Simulation summary

Crystal	Symmetry	Case	Theory	Remark	Result
CrCo<sub>7</sub>	P4/mmm	-3% biaxial strain in the (001) plane	PBEsol+SOC	doubtful	DOS near E<sub>F</sub> (about ±0.2 eV) 1.257 states/eV per atom; largest on-site spin moment 1.552 μB; maximum magnitude of the site-projected orbital moment 0.069 μB
ZrTi2N	Cmmm	-	DFT (r2SCAN)	-	DOS near E<sub>F</sub> (about ±0.2 eV) 0.420 states/eV per atom; average band velocity magnitude at E<sub>F</sub> 3.781 10⁵ m/s; modulus of rigidity (Hill average) 96.43 GPa; aggregate Young's modulus Y (VRH) 237.8 GPa; Poisson's ratio (Voigt–Reuss–Hill average) 0.233; polycrystalline longitudinal sound velocity 7.097 km s⁻¹